Computed values

formula  space group  case  method  remark  result
TaWMo  P3m1, #156  (11-20)-oriented surface, slab thickness = 11.3 Å  DFT-PBE  -  surface energy 2.90 J/m²
ZrSc$_{5}$VTe$_{2}$  Amm2, #38  -  PET-MAD-S 1.6 (machine-learned potential)  -  bulk modulus 64 GPa
InLiO  P4/mmm  (110) surface, 8.6 Å film  DFT-PBE  -  mean distance to the nearest neighbour 2.118 Å; distance between the film's outermost nuclei 7.037 Å; shortest distance between two atoms 1.974 Å
Cu$_{3}$AlIn$_{2}$O$_{6}$  C2/m, #12  -  MACE-MPA-0 (machine-learned potential)  -  volume 12.9 Å³ per atom
CsScF4  I-4m2  (100) surface, 8.1 Å film  DFT-PBE  -  electron affinity 1.66 eV
Mg$_{3}$Al$_{2}$N$_{4}$  C2/c, #15  -  B3LYP  -  calculated widest gap near the Fermi level 4.617 eV; calculated gap between filled and empty levels 4.617 eV
rutile TiO$_{2}$  P4$_{2}$/mnm, #136  (101)-oriented surface, slab thickness = 7.4 Å  DFT-PBEsol  -  mean distance to the nearest neighbour 1.851 Å; distance between the film's outermost nuclei 6.322 Å; shortest distance between two atoms 1.785 Å
SnSi4C5  P3m1  neutral Si vacancy (site 1 of 4), 30-atom cell, from the pure elements  SevenNet-0 (machine-learned potential)  -  defect formation energy 8.17 eV
NbSiC$_{2}$  R3m, #160  (11-20)-oriented surface, slab thickness = 4.8 Å  optB88-vdW  -  density of states within about 0.2 eV of the Fermi level 0.265 states/eV per atom
RuRh$_{2}$Co$_{2}$  I4/mmm, #139  (110)-oriented surface, slab thickness = 5.6 Å  DFT-PBEsol  -  work function 4.99 eV
Cd$_{2}$SeTe  R3m, #160  (11-20)-oriented surface, slab thickness = 6.7 Å  HSE06@PBE  -  electron affinity 3.72 eV
Ca$_{2}$As$_{5}$P  Cm, #8  -  DFT-r2SCAN  -  density of states within about 0.4 eV of the Fermi level 0.070 states/eV per atom; energy of mixing from CaAs3 and CaP3 in the C2/m structure 7.425 meV/atom
GeSiO4  C2221  (110) surface, 10.2 Å film  DFT-PBE  doubtful: a label or description may not fit the structure that was computed  electron affinity 4.52 eV
Tl2O  -  sheet  DFT-PBEsol  -  ionization potential 4.85 eV
Au$_{2}$CuSn$_{3}$  P-3m1, #164  (10-10)-oriented surface, slab thickness = 11.1 Å  DFT-PBEsol  -  surface energy 0.81 J/m²
CaZn$_{2}$P$_{2}$  P-3m1, #164  (11-20)-oriented surface, slab thickness = 4.0 Å  WC  -  calculated smallest direct gap 1.717 eV
Nb$_{4}$VS$_{8}$  P6$_{3}$/mmc, #194  neutral S vacancy defect (4-fold site), 26-site supercell, all Δμ = 0 relative to the elemental phases  DFT-PBEsol  -  defect formation energy 3.88 eV
CrMn2O6  -  sheet  DFT-PBE  -  energy of formation -1.62 eV per atom
Ti$_{2}$MnCo  P4/mmm, #123  -  SevenNet-l3i5 (machine-learned potential)  -  elastic constant C44 53.39 GPa; Poisson's ratio (Hill average) 0.382; longitudinal speed of sound in a polycrystal 6.486 km/s; transverse speed of sound in a polycrystal 2.834 km/s; elastic Debye temperature 403.5 K
rock-salt LaTe  Fm-3m  (001) surface, 13.0 Å film  RPBE  -  density of states within about 0.2 eV of the Fermi level 0.652 states/eV per atom
LuNi$_{4}$P$_{2}$  P4$_{2}$/mnm, #136  -  DFT-PBEsol  -  volume 12.2 Å³ per atom
FeSi-type OsSi  P213  (001) surface, 9.5 Å film  DFT-r2SCAN  -  work function 4.93 eV
Hf$_{2}$ZrC$_{3}$  P-3m1, #164  (10-10)-oriented surface, slab thickness = 5.7 Å  DFT-PBEsol  -  surface energy 4.14 J/m²
CaCd$_{2}$As$_{2}$  P-3m1, #164  (11-20)-oriented surface, slab thickness = 6.7 Å  PBE+D3  -  electron affinity 4.21 eV